{"compound": "Ni6In5Sn", "space_group": "R32", "method": "BEEF-vdW", "atomic volume [Å³ per atom]": 18.4}
{"compound": "CdCaSr", "space_group": "P4/nmm, tetragonal", "method": "DFT-PBEsol", "density of electronic states g(E) within roughly 0.2 eV on either side of the Fermi level [states/eV per atom]": 1.102}
{"compound": "Bi7Sb", "space_group": "R3m", "method": "DFT-PBEsol", "atomic volume [Å³ per atom]": 34.1}
{"compound": "GaMoHf", "space_group": "P4/nmm, tetragonal", "method": "DFT-HSE06", "calculated band gap Eg [eV]": 0.00}